Calculated properties

Compound	Space group	Case	experiment	Theory	Result
InO4ScZn	R3m	-	-	DFT-LDA	unit-cell edge length a 3.371 angstrom; c 26.10 angstrom; theoretical density 5.608 g/cm³; nearest-neighbor distance averaged over all atoms 2.009 angstrom; shortest Sc–neighbor distance in the first coordination shell 1.946 angstrom; longest Sc bond length in the first coordination shell 2.114 angstrom
L12 LaSn3	Pm-3m	-	a = 4.782 Å (ordered Cu3Au type)	GGA-PBE	unit-cell edge length a 4.820 angstrom; theoretical density 7.341 g/cm³; nearest-neighbor distance averaged over all atoms 3.408 angstrom
MoO9W2	Cmmm	-2% uniaxial strain along [010]	-	GGA-PBEsol	unit-cell edge length a 7.442 angstrom; cell parameter along the b axis 12.54 angstrom; c 3.806 angstrom; theoretical density 5.681 g/cm³; nearest-neighbor distance averaged over all atoms 1.892 angstrom; shortest O–neighbor distance in the first coordination shell 1.878 angstrom
Hg6O7Si2	-	isolated sheet, +2.4% uniaxial strain along a shortest lattice vector	-	GGA-PBE	unit-cell edge length a 5.884 angstrom; cell parameter along the b axis 9.665 angstrom; nearest-neighbor distance averaged over all atoms 1.839 angstrom; height difference Δz between the highest and lowest atoms 4.409 angstrom; shortest Hg–neighbor distance in the first coordination shell 2.113 angstrom; longest Hg bond length in the first coordination shell 2.148 angstrom
AlInO3	R3c	+2% biaxial strain in the (0001) plane	-	GGA-PBE	unit-cell edge length a 5.303 angstrom; c 13.34 angstrom; theoretical density 5.821 g/cm³; nearest-neighbor distance averaged over all atoms 1.973 angstrom; shortest In–neighbor distance in the first coordination shell 2.153 angstrom; longest In bond length in the first coordination shell 2.318 angstrom
cubic AsIn	F-43m	-1% uniaxial strain along [111]	unstrained AsIn (F-43m): a = 6.058 Å (298 K); unstrained AsIn (cubic -43m, F-43m): density 5672 kg/m³	GGA-PBEsol	unit-cell edge length a 6.079 angstrom; theoretical density 5.612 g/cm³; nearest-neighbor distance averaged over all atoms 2.626 angstrom; shortest As–neighbor distance in the first coordination shell 2.626 angstrom; longest As bond length in the first coordination shell 2.634 angstrom; average strain perpendicular to the loading direction 0.262 %
Cl3Cs2I3Pb2	P-4m2	at 3 GPa	-	GGA-PBE	unit-cell edge length a 5.809 angstrom; c 11.83 angstrom; theoretical density 4.855 g/cm³; nearest-neighbor distance averaged over all atoms 3.080 angstrom; shortest I–neighbor distance in the first coordination shell 2.967 angstrom; longest I bond length in the first coordination shell 3.195 angstrom
O9Sr3Ti2Zr	P4/mmm	+1.6% biaxial strain in the (001) plane	-	GGA-PBE	unit-cell edge length a 4.101 angstrom; c 11.91 angstrom; theoretical density 4.923 g/cm³; nearest-neighbor distance averaged over all atoms 2.154 angstrom; shortest O–neighbor distance in the first coordination shell 1.911 angstrom; longest O bond length in the first coordination shell 2.110 angstrom
α-quartz GeO2	P3121	+1.2% biaxial strain in the (0001) plane	unstrained GeO2 (hexagonal quartz-like, P3121): density 4.28 g/cm³; unstrained GeO2 (quartz type, P3121): a = 4.972, c = 5.648 Å	DFT-LDA	unit-cell edge length a 4.935 angstrom; c 5.612 angstrom; theoretical density 4.403 g/cm³; nearest-neighbor distance averaged over all atoms 1.755 angstrom; shortest O–neighbor distance in the first coordination shell 1.755 angstrom; longest O bond length in the first coordination shell 1.761 angstrom
GaAlN2	P3m1	+1% biaxial strain in the (0001) plane	-	GGA-PBEsol	unit-cell edge length a 3.179 angstrom; c 5.074 angstrom; theoretical density 4.663 g/cm³; nearest-neighbor distance averaged over all atoms 1.917 angstrom; shortest Al–neighbor distance in the first coordination shell 1.902 angstrom; longest Al bond length in the first coordination shell 1.919 angstrom
MgO4Zn3	P3m1	+1.6% biaxial strain in the (0001) plane	-	r²SCAN	unit-cell edge length a 3.303 angstrom; c 10.17 angstrom; theoretical density 4.912 g/cm³; nearest-neighbor distance averaged over all atoms 1.984 angstrom; shortest Zn–neighbor distance in the first coordination shell 1.986 angstrom; longest Zn bond length in the first coordination shell 2.002 angstrom
Co2Fe5	Fmmm	-	-	GGA-PBE	unit-cell edge length a 2.837 angstrom; cell parameter along the b axis 4.030 angstrom; c 28.16 angstrom; theoretical density 8.193 g/cm³; nearest-neighbor distance averaged over all atoms 2.456 angstrom; shortest Fe–neighbor distance in the first coordination shell 2.453 angstrom
In2PSb	P3m1	+1% biaxial strain in the (0001) plane	-	DFT-LDA	unit-cell edge length a 4.373 angstrom; c 7.122 angstrom; theoretical density 5.383 g/cm³; nearest-neighbor distance averaged over all atoms 2.610 angstrom; shortest Sb–neighbor distance in the first coordination shell 2.741 angstrom; longest Sb bond length in the first coordination shell 2.801 angstrom
AlInNSb	R3m	-	-	GGA-PBE	unit-cell edge length a 3.938 angstrom; c 19.90 angstrom; theoretical density 5.174 g/cm³; nearest-neighbor distance averaged over all atoms 2.175 angstrom; shortest N–neighbor distance in the first coordination shell 1.866 angstrom; longest N bond length in the first coordination shell 1.866 angstrom
PtS2Se2Zr	C2/m	+0.5% biaxial strain in the (100) plane	-	PBE+D3(BJ)	unit-cell edge length a 12.22 angstrom; cell parameter along the b axis 3.700 angstrom; c 5.974 angstrom; theoretical density 6.691 g/cm³; nearest-neighbor distance averaged over all atoms 2.494 angstrom; shortest Se–neighbor distance in the first coordination shell 2.559 angstrom
Ge2Si2Ti3W	Pm	-2.4% biaxial strain in the (001) plane	-	r²SCAN	unit-cell edge length a 4.812 angstrom; cell parameter along the b axis 2.982 angstrom; c 8.307 angstrom; theoretical density 7.366 g/cm³; nearest-neighbor distance averaged over all atoms 2.637 angstrom; shortest Ti–neighbor distance in the first coordination shell 2.635 angstrom
TaNbP2	Pc	-3% biaxial strain in the (001) plane	-	GGA-PBEsol	unit-cell edge length a 4.547 angstrom; cell parameter along the b axis 4.547 angstrom; c 6.240 angstrom; theoretical density 9.281 g/cm³; nearest-neighbor distance averaged over all atoms 2.481 angstrom; shortest P–neighbor distance in the first coordination shell 2.480 angstrom
O4ScTa	P-4m2	-	-	GGA-PBEsol	unit-cell edge length a 3.484 angstrom; c 5.134 angstrom; theoretical density 7.726 g/cm³; nearest-neighbor distance averaged over all atoms 2.015 angstrom; shortest Ta–neighbor distance in the first coordination shell 1.979 angstrom; longest Ta bond length in the first coordination shell 1.979 angstrom
Si4TiW2Zr	Pmm2	-0.5% biaxial strain in the (100) plane	-	DFT-LDA	unit-cell edge length a 2.989 angstrom; cell parameter along the b axis 7.916 angstrom; c 5.102 angstrom; theoretical density 8.517 g/cm³; nearest-neighbor distance averaged over all atoms 2.566 angstrom; shortest Zr–neighbor distance in the first coordination shell 2.709 angstrom
AlAs2Ga2P	P3m1	+0.75% biaxial strain in the (11-20) plane	-	r²SCAN	unit-cell edge length a 3.979 angstrom; c 9.773 angstrom; theoretical density 4.327 g/cm³; nearest-neighbor distance averaged over all atoms 2.417 angstrom; shortest Ga–neighbor distance in the first coordination shell 2.385 angstrom; longest Ga bond length in the first coordination shell 2.461 angstrom
NbTi3Si4	Pmmm	-	-	GGA-PBEsol	unit-cell edge length a 3.549 angstrom; cell parameter along the b axis 4.312 angstrom; c 7.568 angstrom; theoretical density 5.002 g/cm³; nearest-neighbor distance averaged over all atoms 2.585 angstrom; shortest Si–neighbor distance in the first coordination shell 2.566 angstrom
Mo2Se3Te	P3m1	P3m1 order with 24% unlike pairs	-	r²SCAN+D3(BJ)	unit-cell edge length a 3.358 angstrom; c 13.27 angstrom; theoretical density 7.129 g/cm³; nearest-neighbor distance averaged over all atoms 2.562 angstrom
Ga2O3	Pbcn	-2.4% biaxial strain in the (001) plane	unstrained Ga2O3 (corundum, R-3c): density 6.44 g/cm³ (calculated from unit cell)	GGA-PBEsol	unit-cell edge length a 7.189 angstrom; cell parameter along the b axis 4.897 angstrom; c 5.223 angstrom; theoretical density 6.770 g/cm³; nearest-neighbor distance averaged over all atoms 1.926 angstrom; shortest Ga–neighbor distance in the first coordination shell 1.923 angstrom
GeN4SiZn2	P21	+1% biaxial strain in the (001) plane	-	DFT-LDA	unit-cell edge length a 5.360 angstrom; cell parameter along the b axis 5.115 angstrom; c 6.228 angstrom; theoretical density 5.591 g/cm³; nearest-neighbor distance averaged over all atoms 1.836 angstrom; shortest N–neighbor distance in the first coordination shell 1.749 angstrom
Mn2Na5Ni5O12	C2	-	-	PBE+U	unit-cell edge length a 5.222 angstrom; cell parameter along the b axis 9.255 angstrom; c 10.19 angstrom; interaxial angle β in the conventional cell 97.70 degrees
Pb3HfTi2O9	Cmmm	at 4 GPa	-	DFT-LDA	unit-cell edge length a 5.548 angstrom; cell parameter along the b axis 16.64 angstrom; c 3.950 angstrom; theoretical density 9.472 g/cm³; nearest-neighbor distance averaged over all atoms 2.067 angstrom; shortest Hf–neighbor distance in the first coordination shell 1.975 angstrom
MoS2Se2W	P3m1	-1.2% biaxial strain in the (0001) plane	-	PBE+D3(BJ)	unit-cell edge length a 3.176 angstrom; c 24.94 angstrom; theoretical density 7.649 g/cm³; nearest-neighbor distance averaged over all atoms 2.451 angstrom; shortest Mo–neighbor distance in the first coordination shell 2.397 angstrom; longest Mo bond length in the first coordination shell 2.517 angstrom
AlGa2N4Y	Pm	+0.8% uniaxial strain along [100]	-	GGA-PBEsol	unit-cell edge length a 5.240 angstrom; cell parameter along the b axis 3.299 angstrom; c 5.835 angstrom; theoretical density 5.127 g/cm³; nearest-neighbor distance averaged over all atoms 1.944 angstrom; shortest N–neighbor distance in the first coordination shell 1.840 angstrom
TiRuO3	R3c	at 7.5 GPa	-	r²SCAN	unit-cell edge length a 4.807 angstrom; c 14.94 angstrom; theoretical density 6.561 g/cm³; nearest-neighbor distance averaged over all atoms 1.949 angstrom; shortest Ti–neighbor distance in the first coordination shell 1.930 angstrom; longest Ti bond length in the first coordination shell 2.086 angstrom
Co2NiPt	P3m1	-0.8% uniaxial strain along [1-100]	-	GGA-PBEsol	unit-cell edge length a 2.583 angstrom; c 8.150 angstrom; theoretical density 13.04 g/cm³; nearest-neighbor distance averaged over all atoms 2.451 angstrom; shortest Ni–neighbor distance in the first coordination shell 2.430 angstrom; longest Ni bond length in the first coordination shell 2.659 angstrom
rutile-type F2Mg	-	+3% biaxial strain in the (001) plane	unstrained F2Mg (P42/mnm): a = 4.621, c = 3.053 Å, density 3.2 g/cm³ (polycrystal, hot-pressed)	GGA-PBE	unit-cell edge length a 4.824 angstrom; c 3.034 angstrom; theoretical density 2.930 g/cm³; nearest-neighbor distance averaged over all atoms 2.021 angstrom; shortest F–neighbor distance in the first coordination shell 2.021 angstrom; longest F bond length in the first coordination shell 2.077 angstrom
Li3Te4VO12	P1	-	-	GGA-PBE	unit-cell edge length a 5.623 angstrom; cell parameter along the b axis 6.539 angstrom; c 7.964 angstrom; theoretical density 4.478 g/cm³; nearest-neighbor distance averaged over all atoms 1.878 angstrom